A C–Sr defect pair (CO–SrZr) in baddeleyite (ZrO2) (energetically preferred configuration in each charge state) was studied in DD-r2SCAN (remark: its two charges lie on unlike sites or axes; not checked against measurements), where its charge-state transition level (2+/0) referenced to the VBM equals 3.60 eV, its linear pressure coefficient of ε(+2/0) − E_VBM equals -2 meV/GPa and its ∂(E_CBM − ε(+2/0))/∂P equals 4 meV/GPa.
An As–Zn defect pair (AsN–ZnGa) in wurtzite GaN (energetically preferred configuration in each charge state) was studied in DFT-r2SCAN (remark: not checked against measurements), where its charge-state transition level (0/-) referenced to the VBM equals 1.10 eV, its linear pressure coefficient of ε(0/-1) − E_VBM equals 6 meV/GPa and its ∂(E_CBM − ε(0/-1))/∂P equals 29 meV/GPa.
Within DD-r2SCAN, a P–Sc defect pair (PC–ScSi) in 4H-SiC (energetically preferred configuration in each charge state) (remark: not checked against measurements) is found to have a charge-state transition level (+/0) referenced to the VBM of 0.51 eV, a linear pressure coefficient of ε(+1/0) − E_VBM of 4 meV/GPa and a ∂(E_CBM − ε(+1/0))/∂P of -1 meV/GPa.
Co in an interstitial position (Co_{i}) in rhombohedral Pb2ZrTiO6 (lead zirconium titanium oxide) in R3m was studied in DFT-HSE06 (remark: a lower state may be missing; less sure for a partly filled d or f shell; an unsure finite-size correction; the host's gap is unsure; this method missed its lab check), where its charge-state transition level (5+/3+) referenced to the VBM equals 0.31 eV and its charge-state transition level (5+/3+) under the CBM equals 3.61 eV.
amorphous Ga2O3 with one added Rh atom (cell average, taking the minimum-energy configuration from each cell) was studied in DFT-r2SCAN (remark: not checked against measurements; a learned potential made the glass; charge or spin leaves the guest in some cells; inside a band), where its charge-state transition level (0/-) referenced to the VBM equals 2.76 eV.
Within DFT-HSE06, Pd in an interstitial position (Pd_{i}) in cuprite (Cu2O) (remark: a lower state may be missing; spin-orbit coupling matters here, and is left out; less sure for a partly filled d or f shell; this method missed its lab check) is found to have a charge-state transition level (+/0) referenced to the VBM of 0.44 eV, a charge-state transition level (+/0) under the CBM of 1.59 eV, a charge-state transition level (0/-) referenced to the VBM of 1.69 eV and a charge-state transition level (0/-) under the CBM of 0.34 eV.
A B–Sn defect pair (BC–SnC) in cubic diamond (C) (energetically preferred configuration in each charge state) was studied in DD-r2SCAN (remark: the pair may not be bound), where its charge-state transition level (0/-) referenced to the VBM equals 2.64 eV, its linear pressure coefficient of ε(0/-1) − E_VBM equals 5 meV/GPa and its ∂(E_CBM − ε(0/-1))/∂P equals 1 meV/GPa.
Within DFT-HSE06, a La–vacancy defect pair (LaHf–VO) in monoclinic HfO2 (energetically preferred configuration in each charge state) (remark: not checked against measurements) is found to have a charge-state transition level (0/-) referenced to the VBM of 4.60 eV, a linear pressure coefficient of ε(0/-1) − E_VBM of 10 meV/GPa and a ∂(E_CBM − ε(0/-1))/∂P of -9 meV/GPa.